TM gives MoMn3S8 (R-3m, No. 166) a near-Fermi-level density of states (DOS, window half-width ≈ 0.4 eV) of 0.475 states/eV per atom, a spin polarisation in the vicinity of the Fermi level of 0.35 % and a max. atomic spin moment ms of 2.978 μB.
optB88-vdW predicts that Au2Ta3 (I4/mmm, No. 139) has a near-Fermi-level density of states (DOS, window half-width ≈ 0.4 eV) of 0.605 states/eV per atom.
DFT (r2SCAN) predicts that GaMn (Cmcm, No. 63) (applied [100]–[010] shear of +2.4%) has a net magnetic moment μ of 1.68 μB per atom.
rigid-ion Morse (force field) gives rocksalt BaO (biaxially strained by +1% in the (001) plane) a min. optical phonon freq. at Γ (imag. as negative) of 254.3 cm^-1.
DFT-PBEsol predicts that NbFr2SeCl5 (I4mm, No. 107) has an atomic volume of 31.8 Å³ per atom.
hybrid DFT (HSE06) gives FeCuSe2 (P-4m2, No. 115) (remark: not the ground state; doubtful: it includes the strain energy of another functional's geometry) a heat of formation of -0.36 eV atom⁻¹.
TASK gives ScGaGe2O7 (C2, No. 5) a calculated electronic band gap of 5.45 eV.
hybrid DFT (HSE06) predicts that ZrSi4C5 (I-4, No. 82) (using the TiSi4C5 cell parameters) has a calculated direct band gap of 2.820 eV.
DFT-PBEsol predicts that AuPtCuMn (Pmmm, No. 47) has a polycrystalline longitudinal sound velocity of 4.305 km s⁻¹, a shear sound speed (polycrystalline) of 2.146 km s⁻¹ and a Debye temperature from elastic constants of 295.6 K.
CHGNet 0.3.0 (machine-learned potential) gives Hg4MgS4Se (R3m, No. 160) (biaxially strained by -1.6% in the (0001) plane) a min. optical phonon freq. at Γ (imag. as negative) of 16.93 cm^-1.
HSEsol+SOC predicts that GaCuPdIr (F-43m, No. 216) has a near-Fermi-level density of states (DOS, window half-width ≈ 0.2 eV) of 0.254 states/eV per atom, an average vF of 7.169 10⁵ m/s, an arithmetic mean of the Voigt and Reuss shear moduli of 81.17 GPa, an aggregate Young's modulus Y (VRH) of 217.4 GPa, an elastic constant C11 of 286.9 GPa and an elastic constant C12 of 193.9 GPa.
rVV10 predicts that Mo2W2S7Se (P3m1, No. 156) ((0001) biaxial strain, ε∥ = +1.5%, ε⊥ = 0) has a min. optical phonon freq. at Γ (imag. as negative) of 15.53 cm^-1.
DFT-PBEsol gives HgMg4S5 (R3m, No. 160) a hole effective mass mh* harmonically averaged over directions of 0.446 m₀, an arithmetic mean of the Voigt and Reuss shear moduli of 17.34 GPa, an aggregate Young's modulus Y (VRH) of 47.29 GPa, an elastic constant C11 of 87.77 GPa and an elastic constant C12 of 46.79 GPa.
DFT-PBEsol gives Hg4SnS2Te3 (Cm, No. 8) a mean first-shell distance ⟨R⟩ for the Hg site of 2.937 Å.
DFT (r2SCAN) predicts that ZrBaSb2O8 (P-3m1, No. 164) has an atomic volume of 18.0 Å³ per atom.
DFT-PBEsol predicts that CoPtBr6 (R-3) has a calculated electronic band gap of 0.00 eV.
hybrid DFT (HSE06) predicts that Mg2CdSeTe2 (I-4m2, No. 119) has a conduction-band effective mass of 0.16 m₀.
DFT (r2SCAN) gives In4GaAs3P2 (R3m, No. 160) (at a pressure of 3 GPa) an atomic volume of 25.2 Å³ per atom.
N12 gives AgNb2 (C2/m, No. 12) a near-Fermi-level density of states (DOS, window half-width ≈ 0.4 eV) of 0.708 states/eV per atom.
DFT-PBEsol predicts that CoLi3O4 (Cmmm, No. 65) (using the Li3IrO4 cell parameters) has a min. optical phonon freq. at Γ (imag. as negative) of 29.77 cm^-1.
DFT-PBEsol predicts that GeSi7 (P-4m2, No. 115) (biaxially strained by +4.5% in the (001) plane) (remark: without LO-TO splitting) has an ω_max(Γ) of 462 cm^-1.
PET-MAD-S 1.6 (machine-learned potential) gives Zn3MgO4 (Cmmm, No. 65) (-2.4% strain along [100], no Poisson relaxation) a strain energy per atom of 5.488 meV atom⁻¹ and a uniaxial stress (+ tensile, − compressive) of -7.837 GPa.
DFT (r2SCAN) predicts that Al2In3N2P3 (R3m, No. 160) has a heat of formation of -0.37 eV atom⁻¹.
MACE-MPA-0 (machine-learned potential) predicts that CoCrTa2 (Fm-3m, No. 225) has a min. optical phonon freq. at Γ (imag. as negative) of 156.7 cm^-1.
rev-vdW-DF2 gives In2BP3 (I-4m2) (-3.6% biaxial strain in the (001) plane, other dimensions held) a strain energy per atom of 30.21 meV atom⁻¹ and a half-trace of the in-plane stress tensor (compression negative) of -6.992 GPa.
Stillinger-Weber (force field) predicts that Zn5S3Te2 (R3m, No. 160) (remark: without LO-TO splitting) has an ω_max(Γ) of 442 cm^-1.
PET-MAD-S 1.6 (machine-learned potential) predicts that InGa2NSb2 (Cm) has a heat of formation of -0.02 eV atom⁻¹.
hybrid DFT (HSE06) predicts that TaLaCa2O6 (R-3, No. 148) (biaxially strained by +1.6% in the (0001) plane) has a calculated electronic band gap of 4.87 eV.
Hartree-Fock predicts that LiScNiSi (F-43m) has a polycrystalline longitudinal sound velocity of 6.755 km s⁻¹, a shear sound speed (polycrystalline) of 4.046 km s⁻¹ and a Debye temperature from elastic constants of 550.1 K.
rVV10+U gives CoMnO3 (R3) (remark: doubtful: the result may owe much to the strain of another method's geometry) a max. atomic spin moment ms of 3.335 μB.
DFT (r2SCAN) predicts that NaGeSb (P6_3mc, No. 186) has a min. optical phonon freq. at Γ (imag. as negative) of 33.03 cm^-1.
B3LYP+SOC gives Hg4MgSe5 (R3m, No. 160) (using the MgCd4Se5 cell parameters) a calculated electronic band gap of 0.27 eV.